{"formula": "gaseous LuCl3", "case": "name: lutetium trichloride", "xc": "ωB97X-D3(BJ)", "Lu-Cl distance (center to ligand) [Å]": 2.385, "Cl-Lu-Cl angle [degrees]": 120}